Within HSE06, MnTi$_{3}$S$_{8}$ (R$\bar{3}$m) is found to have a theoretical VBM–CBM gap of 0.4 eV. Within HSE06, MoOI$_{2}$ (C2/m) is found to have a theoretical VBM–CBM gap of 0.0 eV. Within HSE06, Na$_{5}$AgP$_{2}$ (P6$_{3}$/mmc) is found to have a theoretical VBM–CBM gap of 1.2 eV. Within HSE06, La2MnAgAs2O2 (P-4m2) is found to have a theoretical VBM–CBM gap of 0.0 eV. Within r2SCAN, Ba$_{3}$CaPu$_{2}$O$_{9}$ (P$\bar{3}$m1) is found to have a theoretical VBM–CBM gap of 1.1 eV. Within HSE06, SrSiH$_{6}$ (R$\bar{3}$m) is found to have a theoretical VBM–CBM gap of 2.9 eV. Within HSE06, Na$_{3}$RhH$_{6}$ (Pnma) is found to have a theoretical VBM–CBM gap of 4.3 eV. Within HSE06, SrLa2Se4 (Cmcm) is found to have a theoretical VBM–CBM gap of 2.0 eV. HgCrCl$_{2}$ (C2/m) was studied in r2SCAN+U+rVV10, where its theoretical VBM–CBM gap equals 1.9 eV. C$_{12}$H$_{7}$CuF$_{5}$N (P$\bar{1}$) was studied in HSE06, where its theoretical VBM–CBM gap equals 3.3 eV. LiSc$_{2}$SbO$_{6}$ (R3) was studied in r2SCAN, where its theoretical VBM–CBM gap equals 4.5 eV. Within r2SCAN, KYNb6F18 (R3) is found to have a theoretical VBM–CBM gap of 1.6 eV. Mg$_{2}$CoBr$_{6}$ (P$\bar{3}$1m) was studied in r2SCAN+U+rVV10, where its theoretical VBM–CBM gap equals 2.9 eV. Within r2SCAN, Rb$_{3}$AgGe$_{4}$ (Pmmn) is found to have a theoretical VBM–CBM gap of 1.1 eV. Y3RhC4 (Immm) was studied in r2SCAN, where its theoretical VBM–CBM gap equals 0.0 eV. ZrSiTe$_{4}$ (Cmc2$_{1}$) was studied in HSE06, where its theoretical VBM–CBM gap equals 0.8 eV. Within HSE06, RbGaPo$_{2}$ (I4/mcm) is found to have a theoretical VBM–CBM gap of 1.0 eV. Within HSE06, LiGaCr4O8 (F-43m) is found to have a theoretical VBM–CBM gap of 4.4 eV. BaCu$_{2}$BSe$_{4}$ (I$\bar{4}$2m) was studied in r2SCAN, where its theoretical VBM–CBM gap equals 0.0 eV. Within HSE06, SrCa5Te6 (C2/m) is found to have a theoretical VBM–CBM gap of 2.3 eV. Within HSE06, C$_{26}$H$_{24}$CuN$_{6}$O$_{6}$ (P$\bar{1}$) is found to have a theoretical VBM–CBM gap of 3.8 eV. AcCdCr$_{2}$O$_{8}$ (I$\bar{4}$m2) was studied in HSE06, where its theoretical VBM–CBM gap equals 1.7 eV. Within HSE06, Ho$_{2}$NBrCl$_{2}$ (C2/m) (remark: 4f levels left out) is found to have a theoretical VBM–CBM gap of 2.9 eV. Within HSE06, La$_{2}$Th$_{5}$O$_{13}$ (R3m) is found to have a theoretical VBM–CBM gap of 3.6 eV.